* trigonal Al₃As₂Sb [P3m1], +2% (0001) biaxial strain: MS2 energy relative to the unstrained cell 8.927 meV/atom, mean in-plane stress, positive in tension 2.813 GPa
* CoAsO4 [C2/m], +2.4% biaxial strain in the (100) plane: rVV10 energy relative to the unstrained cell 16.51 meV/atom, mean in-plane stress, positive in tension 9.944 GPa
* InGa3AlSb5 [R3m], +2% biaxial strain in the (0001) plane: PET-OMat-S (machine-learned potential) energy relative to the unstrained cell 6.957 meV/atom, mean in-plane stress, positive in tension 1.744 GPa
* α-lithium oxide, ε_[111] = +4.5%, uniaxial: rigid-ion Morse (force field) energy relative to the unstrained cell 8.575 meV/atom, uniaxial stress, positive in tension 7.340 GPa
* hexagonal BaAl₂O₄ (barium aluminate) [P6₃22], ε_[11̄00] = -1.5%, uniaxial: r²SCAN+rVV10 energy relative to the unstrained cell 1.189 meV/atom, uniaxial stress, positive in tension -1.724 GPa
* monoclinic MgCd₂HgS₄ [Pm], ε_[001] = +1.2%, uniaxial: r2SCAN energy relative to the unstrained cell 0.540 meV/atom, uniaxial stress, positive in tension 0.587 GPa
* Pb3O4 [Pbam], -0.75% biaxial strain in the (100) plane: PBEsol energy relative to the unstrained cell 0.856 meV/atom, mean in-plane stress, positive in tension -1.125 GPa
* cubic Al (aluminum) [Fm3̄m], [001]–[110] shear strain: +2.25%: EAM (force field) energy relative to the unstrained cell 0.833 meV/atom, shear stress 0.717 GPa
* trigonal CoNiCuAl₂ [P3m1], [0001]–[11̄00] shear strain: +1.5%: PET-OMat-S (machine-learned potential) energy relative to the unstrained cell 0.413 meV/atom, shear stress 0.664 GPa
* cubic NbCoSi [F4̄3m], under uniaxial strain of +4.5% in the [111] direction, other dimensions fixed: LDA energy relative to the unstrained cell 30.64 meV/atom, uniaxial stress, positive in tension 14.79 GPa
* rhombohedral CaPd₂Sn [R3̄m], under uniaxial strain of +4.5% in the [11̄00] direction, other dimensions fixed: PET-OMat-S (machine-learned potential) energy relative to the unstrained cell 18.00 meV/atom, uniaxial stress, positive in tension 5.591 GPa
* trigonal InSbSSe₂ [P3m1], [112̄0]–[11̄00] shear strain: +3%: LDA energy relative to the unstrained cell 1.920 meV/atom, shear stress 0.835 GPa
* Sn2PtS3Se3 [P3m1], -2.4% uniaxial strain along [0001]: r²SCAN+rVV10 energy relative to the unstrained cell 1.102 meV/atom, uniaxial stress, positive in tension -0.657 GPa
* MnAu2Ga [Fm-3m], +2.4% uniaxial strain along [110]: MACE-MPA-0 (machine-learned potential) energy relative to the unstrained cell 1.010 meV/atom, uniaxial stress, positive in tension 0.837 GPa
* orthorhombic Ta₆NiPt₃ [Amm2], +0.75% (100) biaxial strain: EAM (force field) energy relative to the unstrained cell 1.496 meV/atom, mean in-plane stress, positive in tension 1.898 GPa
* orthorhombic SrO₂ (strontium peroxide) [Cmcm], ε_[001] = +2.25%, uniaxial: TM (remark: doubtful: it relaxed to a cell whose proportions differ from the given one's by over 8%) energy relative to the unstrained cell 3.824 meV/atom, uniaxial stress, positive in tension 3.365 GPa
* tetragonal Ca₄AsSbO [I4mm], +0.8% (100) biaxial strain: MACE-MPA-0 (machine-learned potential) energy relative to the unstrained cell 0.930 meV/atom, mean in-plane stress, positive in tension 0.741 GPa
* cubic Fr₂LuAgBr₆ [Fm3̄m], under uniaxial strain of +1.5% in the [110] direction, other dimensions fixed: r²SCAN+D3(BJ)-ATM energy relative to the unstrained cell 0.948 meV/atom, uniaxial stress, positive in tension 0.571 GPa
* SnGeSi6 [P-42m], +1.2% biaxial strain in the (001) plane: PBEsol energy relative to the unstrained cell 2.668 meV/atom, mean in-plane stress, positive in tension 1.636 GPa
* tetragonal OsGa₃ [P4₂/mnm], +2.4% (001) biaxial strain, out-of-plane dimension fixed: PET-OMat-S (machine-learned potential) energy relative to the unstrained cell 17.93 meV/atom, mean in-plane stress, positive in tension 6.125 GPa
* cassiterite (tin dioxide), under uniaxial strain of +2.4% in the [100] direction, other dimensions fixed: PET-OMat-S+D3(BJ) (machine-learned potential) energy relative to the unstrained cell 4.510 meV/atom, uniaxial stress, positive in tension 4.980 GPa
* orthorhombic Ga₃AlSb₄ [Amm2], ε_[001] = -1.2%, uniaxial: PET-OMAD-S (machine-learned potential) energy relative to the unstrained cell 0.598 meV/atom, uniaxial stress, positive in tension -0.559 GPa
* monoclinic InAl₂P₂Sb [Cm], ε_[100] = +1.2%, uniaxial: PET-OMat-S (machine-learned potential) energy relative to the unstrained cell 1.143 meV/atom, uniaxial stress, positive in tension 1.226 GPa
* tetragonal In₂BP₃ [I4̄m2], -3.6% (001) biaxial strain, out-of-plane dimension fixed: PBEsol energy relative to the unstrained cell 32.38 meV/atom, mean in-plane stress, positive in tension -7.619 GPa